With DFT (r2SCAN), we obtain for lead zirconium oxide (PbZrO₃) in Imma an electron mass parallel to the b-axis of 0.23 m_e, an electron effective mass along the a axis of 0.44 m_e and an electron effective mass along the c axis of 0.50 m_e.